{"formula": "MoSi2", "sg": "I4/mmm", "case": "neutral Si vacancy defect (Vac_Si), Si chemical potential set to that of the pure element", "xc": "r2SCAN meta-GGA", "remark": "not checked against measurements; vacancy energies converge slowly with the cell's size in this crystal", "defect formation energy [eV]": 2.37}